{"formula": "amorphous In31Zn26Sn23W20 oxide", "xc": "r2SCAN", "remark": "a learned potential made the glass", "static dielectric constant": 15.1}
{"formula": "silicon aluminum yttrium oxide glass (Si0.51Al0.25Y0.24O1.755)", "xc": "r²SCAN+rVV10", "remark": "a learned potential made the glass", "density [g/cm³]": 3.230, "Young's modulus [GPa]": 85.6, "mean coordination of the cations": 4.65, "mean bond length [Å]": 1.894, "formation energy [eV/atom]": -3.23}